DFT results

Compound	Case	Functional	Remark	Adsorption energy (negative if bound) [eV]
CO₂ on 2×1-reconstructed Si₀.₅Ge₀.₅(100) with both atoms of each dimer capped by one Cl	coverage 0.82 per nm², intact	RPBE-D3//r2SCAN+rVV10	not checked against measurements; one random arrangement of the alloy	-0.13
CF₃-adsorbed hydroxylated α-Al₂O₃ (0001) surface, 15.3 bridging OH groups/nm²	coverage 0.73 per nm², intact	ωB97M-V//r2SCAN+rVV10	not checked against measurements	-0.28